1. a-InGaZnO (In:Ga:Zn = 1:3:6), Ga atom (bonded to 4 O at 1.82 to 1.89 Å) (the higher in coupling of 2 such), quenched structure 7, no defects: DFT (r2SCAN) (remark: such values missed their lab check; a learned potential made the glass) C_Q(⁷¹Ga) 17.0 MHz, electric field gradient asymmetry parameter 0.43